- orthorhombic barium titanium oxide, neutral O self-interstitial, biaxially strained by +2.4% in the (001) plane, supercell of 30 atoms, pure-element chemical potentials: LDA formation energy 1.38 eV
- ThCr2Si2-type LaNi₂As₂: r2SCAN volume 17.3 Å³/atom